Computed values

1. HgMg4Se2Te3 (R3m): SevenNet-0 (machine-learned potential) atomic volume 31.8 Å³ per atom
2. trigonal Rh<sub>2</sub>CuAl<sub>3</sub> intermetallic (P-3m1): PBEsol atomic volume 13.1 Å³ per atom
3. cubic CoSn<sub>2</sub> intermetallic (Fm-3m): SCAN+rVV10 density of states within about 0.2 eV of the Fermi energy 0.546 states/eV per atom, average v<sub>F</sub> 5.991 10⁵ m/s
4. orthorhombic V<sub>4</sub>AlMo<sub>3</sub> intermetallic (Fmmm): PBEsol atomic volume 14.0 Å³ per atom
5. orthorhombic BaCdPt<sub>2</sub>In intermetallic (F222): LDA atomic volume 22.7 Å³ per atom
6. tetragonal beryllium gallium aluminum selenide BeGaAlSe<sub>4</sub> (I-4): PBEsol atomic volume 22.0 Å³ per atom
7. cubic LiHfIrSn intermetallic (F-43m): HLE17 (remark: doubtful) hole effective mass m<sub>h</sub>* harmonically averaged over directions 0.798 mₑ
8. A15 Ta3Au (Pm-3n): HSE12 (remark: without LO-TO splitting) top zone-centre optical mode 265 cm-1